- Ti2Ni2AlSb in R3m, +0.8% biaxial strain in the (0001) plane: GGA-PBEsol conduction-band effective mass 0.84 m_0
- open-framework silicon (Si24), at a pressure of 6 GPa: HSE06@PBE (remark: doubtful: the step to a band edge, which was taken from another method's bands, may not hold here) calculated band gap Eg 0.97 eV; vs measured: Si (Si24, orthorhombic, Cmcm) at ambient pressure: band gap = 1.3 eV (direct, approximate value)
- Li₂SrNb₂O₇ in Cmcm, No. 63: GGA-PBEsol distance from Nb to its farthest first-shell neighbor 2.093 Å
- CsCl-type ruthenium monosilicide, (110) in-plane biaxial strain of +1.5%: GGA-PBEsol lowest optical phonon frequency at Γ (imaginary shown as negative) 192.8 cm-1
- Al₄Se₃S in P3m1, No. 156: PET-OMat-S+D3(BJ) (machine-learned potential) incompressibility 30 GPa
- Ti₃W₃C₅ in Cm, No. 8, (001) in-plane biaxial strain of +1.6%: optB88-vdW density of states N(E) averaged over approximately EF ± 0.4 eV 0.374 states/eV per atom
- BaPbZr2O6 in Cmcm: r²SCAN V/N 14.6 Å^3/atom
- Ga3Al3As2PSb3 in P31m, P31m order with 33% unlike pairs: PBEsol0 calculated band gap Eg 1.48 eV
- FeCl3 in P63/mcm: rev-vdW-DF2 enthalpy of formation -0.82 eV/atom; vs measured: FeCl3 (R-3): formation enthalpy = -399.49 kJ/mol (298.15 K)
- K₂Sn₂Se₅ in C2/c, No. 15: GGA-PBEsol conduction-band effective mass 0.21 m_0
- CaMnF₄ in I4/mcm, No. 140, (001) in-plane biaxial strain of +2.4%: SevenNet-l3i5 (machine-learned potential) lowest optical phonon frequency at Γ (imaginary shown as negative) -76.54 cm-1
- InLi₃O₂ in R3̄m, No. 166, at a pressure of 7.5 GPa: PET-OMat-S (machine-learned potential) V/N 13.7 Å^3/atom